Simulation summary

Formula & Space group & Case & lab value & Theory & Result \\
\hline
Ca2O4V & Pbam & - & - & r2SCAN+U & E_form -3.02 eV per atom \\
Co4GaMn3 & I4/mmm & (0 0 1) slab & - & RPBE & adsorption energy of intact N2 (RPBE) -0.47 eV \\
LiPd2Sn & Fm-3m & (3 3 1) slab & - & r²SCAN & specific surface energy 1.01 J m-2 \\
CGaTa3 & Cmcm & (1 3 0) slab & - & r²SCAN & ΔE_H* (r2SCAN) -1.28 eV; ΔE_OH* (r2SCAN) -1.846 eV; r2SCAN adsorption energy of H relative to that of OH 0.56 eV \\
ordered ZnSiAs0.5P1.5 & C2 & - & - & DD-RSH-CAM with spin-orbit coupling & calculated Eg 1.92 eV \\
Sr4Rh & Cmce & - & - & r²SCAN & G 9 GPa; Young's modulus 24 GPa \\
MgSn(BO3)2 & R-3 & face: (1 0 4), atoms: as cut & - & a search for surface states (r2SCAN) & calculated part of the energy gap Eg taken up by surface states 2.97 eV; calculated extension of filled surface states into the gap from the valence band edge 1.29 eV; calculated intrusion of empty surface bands into the bulk gap 1.68 eV \\
SrZnAl & Pnma & - & - & r²SCAN & atomic volume 24.1 A^3/atom \\
Ge10Ir4Tm5 & P4/mbm & - & - & r²SCAN & G 58 GPa; Young's modulus 152 GPa \\
SnGeO4 & Cmmm & - & - & an optimally tuned hybrid (PBE-based, with a spin-orbit correction) & calculated lowest direct band gap minus fundamental band gap from the optimally tuned hybrid 0.00 eV \\
AsRuTe & P2_1/c & - & density = 8.58 g/cm³ (arsenopyrite type, 298 K, X-ray density) & r2SCAN+rVV10 & crystallographic density Dx 8.52 g/cm^3; signed distance to the hull of all other phases (positive above) -50 meV atom⁻¹; cohesive energy (E_coh) 4.56 eV per atom \\
BeMgSe2 & I-42d & - & - & HSE06 & calculated minimum direct energy gap 3.65 eV \\
ordered Mg0.25Hg0.5Cd0.25S & I-42m & - & - & r2SCAN+rVV10 & E_form -0.70 eV per atom \\
GeInTe2 & R-3m & - & - & r2SCAN+rVV10 & bulk modulus B 53 GPa \\
Ba2PdSi & R3m & - & - & r2SCAN+rVV10 & E_form -0.58 eV per atom \\
Ba2Cu2HfS5 & C2/m & - & - & r2SCANh & E_form -1.71 eV per atom \\
CMn2 & Pnnm & - & - & r²SCAN & E_form -0.08 eV per atom \\
Rh2Si2Th & I4/mmm & - & - & r²SCAN & crystallographic density Dx 9.62 g/cm^3; signed distance to the hull of all other phases (positive above) -62 meV atom⁻¹; cohesive energy (E_coh) 6.37 eV per atom; electronic density of states at the Fermi level N(EF) 0.54 per eV per atom \\
Au2GeNiO4 & P2/m & - & - & r2SCAN+U & G 60 GPa; Young's modulus 162 GPa \\
GaHo2Si & P2_1/m & elements: Ga and Si & - & GGA-PBEsol & lowest E_f(Ga_Si + Si_Ga) 0.05 eV \\
BaCrF4 & I4/mcm & - & - & GGA-PBEsol & calculated minimum direct energy gap 2.02 eV \\
CdIn4Sb4S & Cm & (30-2) surface & - & r2SCAN+rVV10 & specific surface energy 0.54 J m-2 \\
Ba3Cr4O32P8Sb & P1 & - & - & r2SCAN+U & atomic volume 13.2 A^3/atom \\
Ag2CdS2Se2Sn & C2 & Bi_S defect & - & the study of a defect (r2SCAN+rVV10, against HSE06's band edges) & E_form (mid-gap Fermi level, growth conditions favoring the defect) 2.24 eV \\